Simulation summary

compound	space group	case	functional	⟨d<sub>NN</sub>⟩ [angstrom]	film thickness (nucleus to nucleus) [angstrom]	closest atom–atom distance [angstrom]
YAlSi	Cmcm	(110) surface, 11.2 Å film	PBE	2.722	10.47	2.606